compound  symmetry  experiment  functional  remark  calculated band gap [eV]
C₂₈H₂₄Co₂N₆O₁₂  #2  -  HSE06  -  3.6
C₁₀H₂Ag₄O₈  #14  -  HSE06  -  3.4
PdB₂O₄  #122  -  HSE06  -  2.9
C₁₄H₉Cl₂N  #2  -  HSE06  -  3.3
BeSe  P-3m1  BeSe (F-43m): band gap 4.0 eV  HSE06  -  3.8
La2Pd4InGa  P-3m1  -  r²SCAN  -  0.0
cesium niobium fluoride Cs₂NbF₆  #63  -  HSE06  -  2.4
Mn₃Am₂Sb₄S₁₂  #12  -  HSE06  -  0.5
C4H10CaN8O6  P-1  -  HSE06  -  2.9
Mg-In-Al compound Mg₆In₃Al  #164  -  r²SCAN  -  0.0
lanthanum platinum silicide La₃Pt₂Si₃  #63  -  r²SCAN  -  0.0
calcium actinium protactinium antimonide Ca₂AcPaSb₄  #10  -  HSE06  -  0.5
iron zirconium fluoride FeZrF₆  #2  -  GW (G0W0@r²SCAN)  -  5.3
LaBiO₂Se  #11  -  HSE06  -  3.1
CuZn₂SeO₆  #15  -  HSE06  -  2.7
rubidium titanium iodide RbTiI₃  #1  -  HSE06  -  2.5
rubidium uranium zirconium selenide Rb₂U₂ZrSe₆  #12  -  r²SCAN+rVV10  -  0.0
Ba3SrPtBi2  Immm  -  r²SCAN+rVV10  -  0.6
KPbSbBr₆  #163  -  HSE06  -  3.4
manganese iron bromide MnFe₂Br₈  #12  -  HSE06  -  2.6
cesium magnesium scandium sulfide CsMgScS₃  #63  -  r²SCAN+rVV10  -  2.5
Mg(H2SO4)2(HSO4)2  P21/c  -  HSE06  -  8.3
Nd₄Cu(TeO₃)₅Cl₃  #5  -  r²SCAN  4f levels left out  1.7
bismuth copper tantalum oxide Bi₂CuTaO₆  #14  -  HSE06  -  2.7
iridium sesquisulfide (Ir₂S₃)  #167  -  HSE06  -  2.0
francium calcium tin chloride Fr₂CaSnCl₆  #225  -  HSE06  -  4.5
Fe-Ir-Pd compound FeIrPd  #129  -  r²SCAN  -  0.0
Sr₃TeO₄I₂  #38  -  HSE06  -  4.2
C₈F₈  #88  C8F8 (fluorographene): optical gap 3.1 eV (fluorinated graphene paper, approximate, optical transmission)  HSE06  -  5.5
potassium lead rhodium oxide K₂PbRh₂O₆  #12  -  HSE06  -  2.4
KCo2ScF8  C2/m  -  HSE06  -  5.3
Rb4SnGeSe6  P1  -  HSE06  -  2.8